{"formula": "an O vacancy near the interface of amorphous SiO2 on amorphous InGaZnO4", "case": "2.2 Å into the amorphous InGaZnO4 from interface 2, at a site bonded to 1 Ga + 2 Zn", "xc": "r2SCAN", "remark": "one site in one model; shallow levels aren't counted; the defect moves or rebonds away from this site; a lower structure may be missing", "stable charge across the gap of amorphous InGaZnO4 [e]": 2}
{"formula": "W substituting for Ga near the a-Al₂O₃/a-InGaZnO₄ interface", "case": "0.5 Å into the amorphous InGaZnO4 from interface 1", "xc": "r2SCAN", "remark": "one site in one model; shallow levels aren't counted; includes a wider rearrangement of the stack", "stable charge across the gap of amorphous InGaZnO4 [e]": 3}